Computed values

formula  symmetry  case  theory  remark  ionization potential (IP) [eV]  experimental value
Cu1 Li1 S1  P4<sub>2</sub>/mmc, No. 131  (101) surface, 12.7 Å film  r²SCAN  -  3.60  -
PtPdSe2S2  P21/c  (001) surface, 5.6 Å film  LDA  -  5.36  -
Sb2S3  R-3m  sheet, 1 layer  HSE06@PBE  -  6.03  -
GaTe  -  sheet  PBE+D3  -  5.06  -
Gd2 O3  R-3c, No. 167  (0001) surface, 5.0 Å film  PBEsol  -  3.16  -
tetragonal ZrO<sub>2</sub>  -  (101) surface, 11.8 Å film  HSE06@PBE  -  7.99  -
SnSiGe2  P3m1  (11-20) surface, 8.2 Å film, hydrogen-capped  PBEsol  -  4.66  -
Zn5Se2Te3  R3m  (11-20) surface, 6.4 Å film  PBE  -  5.41  -
rhombohedral SbI<sub>3</sub>  -  nanosheet, 2 layers  rev-vdW-DF2  -  6.26  -
1T-SnSSe  -  nanosheet, 2 layers  HSE06  doubtful  6.87  -
H3 Li2 Na1  P-3m1, No. 164  (10-10) surface, 7.9 Å film  PBEsol  -  3.49  -
Al1 As1  -  (110) surface, 4.1 Å film  PBE+D3(BJ)  -  5.57  Al1 As1 (F-43m): ionisation energy = 6 eV